DFT results

rev-vdW-DF2 gives AlH2I adspecies on the Al termination of NiAl(100) a shortest adsorbate-surface Al-Al bond length of 2.51 Å, a nearest surface Ni distance from adsorbate Al of 2.90 Å, a nearest surface Al distance from adsorbate H of 1.69 Å, a nearest surface Al distance from adsorbate I of 2.78 Å, a r(Al–H) within the adsorbate of 1.87 Å and a r(Al–I) within the adsorbate of 2.73 Å.
HISS predicts that a V_As–2F complex near the Al2O3/As-terminated GaAs(001) interface (depth 0.7 Å in the GaAs, upper As-terminated (001) face against Al2O3, interface 1) (remark: one site in one model; includes a wider rearrangement of the stack; the defect moves or rebonds away from this site; the same calculation in HSE06 missed its lab check) has a thermodynamic charge transition level ε(+1/-1) referenced to the GaAs valence band maximum of 1.13 eV.
HSE06 on r2SCAN geometries gives Ti-doped GaN (P63mc, 6.25% of Ga sites substituted, 2.7×10²¹ cm⁻³) (periodic neutral dopants, r2SCAN lattice of the undoped material, dopant site symmetry m, SOC not included) (remark: not checked against measurements; another form is close in energy, and other methods may prefer it) a calculated average energy of the spin-majority Ti d gap state, referenced to the valence-band maximum of 2.70 eV, a calculated majority-spin in-gap Ti d level, bottom relative to E_VBM of 2.56 eV, a calculated E_top of the majority-spin Ti d gap level − E_VBM of 2.84 eV, a filling of the majority-spin Ti d level in the gap of 100 % and a localisation on the Ti atom of the majority-spin in-gap Ti d band of 82 %.
DD-RSH-CAM gives a W interstitial defect in 2H-molybdenum diselenide (remark: a lower state may be missing; spin-orbit coupling matters here, and is left out; less sure for a partly filled d or f shell; this method missed its lab check) a (2+/3+) charge transition level above the VBM of 0.43 eV, a (2+/3+) charge transition level below the CBM of 0.96 eV, a (0/2+) charge transition level above the VBM of 0.65 eV and a (0/2+) charge transition level below the CBM of 0.73 eV.
HSE06 at r2SCAN's lattice gives the complex formed by an Al dopant on a Ga site and a Si dopant on a Ga site in β-gallia (C2/m, #12) (charge +1, at a 6-fold site of Ga and a 4-fold site of Ga, Cs symmetry, local vibrational mode: the 3rd highest of 4) (remark: its lab check passed, but had no case like this) a harmonic wavenumber of 865 cm⁻¹.
ωB97X-D3(BJ) predicts that the prereaction complex for gas-phase formation of W(CH3O)2Br3 and HBr from W(CH3O)Br4 and CH3OH by protonolysis (spin-1/2 state) has a distance between the W and Br atoms whose bond is broken in the reaction of 2.50 Å, a Mayer bond order of the reaction's scissile W–Br bond of 0.92, a distance between the H and O atoms whose bond is broken in the reaction of 0.97 Å, a Mayer bond order of the reaction's scissile H–O bond of 0.91, a d(W–O) for the bond formed by the reaction of 2.21 Å and a MBO(W–O) for the bond formed during the reaction of 0.43.
r2SCAN predicts that RuSi (ruthenium monosilicide) (Pm-3m, #221) (under uniaxial tension along [210], all other stress components relaxed) (remark: past the first instability in r2SCAN) has a ΔV/V_0 at 7.5% tensile strain of 3.8 %, a ΔV/V_0 at 10% tensile strain of 5.2 %, a ΔV/V_0 at 12.5% tensile strain of 6.5 %, a ΔV/V_0 at 15% tensile strain of 7.7 %, a ΔV/V_0 at 17.5% tensile strain of 8.9 % and a ΔV/V_0 at 20% tensile strain of 10.2 %.
RPBE on r2SCAN geometries gives vacancy-mediated migration of Ga in TaSi2 (tantalum disilicide) (P6_222, #180) (substitutional on the Si site, paired with V_Si) (remark: not checked against measurements; activation energies built on it missed their lab check) a migration barrier within the (001) plane of 0.74 eV, an upper-bound activation energy for migration in three dimensions of 0.86 eV and an energy of the highest solute–vacancy exchange transition state above the lowest-energy solute–vacancy pair of 0.52 eV.
r2SCAN-D4//ωB97X-D3(BJ) gives the gas-phase protolysis Hf(CH3O)4 + N2H4 → Hf(NH2NH)(CH3O)3 + CH3OH (remark: the same calculation in ωB97M-V missed its lab check on activation energies; the saddle lies below the separated products) a ΔH‡(298 K) relative to separated reactants on the singlet surface of -9.8 kJ/mol.
ωB97M-V without VV10//ωB97X-D3(BJ) gives gaseous Sc(NH2)(OEt)2 (name: amidodiethoxoscandium) (remark: not checked against measurements) a static isotropic electronic polarizability α_iso of 15.8 Å^3.
PBEsol on r2SCAN geometries gives Co interstitial in a-LaAlO3 (defect charge +1, E_F at mid-gap, mean over cells (lowest-energy site in each)) (remark: not checked against measurements; a learned potential made the glass) a solution energy relative to bulk Co of 1.99 eV and a dissolution energy with respect to a free Co atom of -3.83 eV.
RPBE gives the rearranged defect originating from C_W in Al5W (P6_322, #182) (remark: not checked against measurements; a host atom left its site as it relaxed) a formation energy relative to the most stable C site in the extreme Al-rich limit, where a native defect has zero formation energy of 0.05 eV, a formation energy relative to the most stable C site in the extreme W-rich limit, where a native defect has zero formation energy of 2.45 eV and a relative formation energy of C (most stable site = 0) at chemical potentials midway between the two limits of 1.25 eV.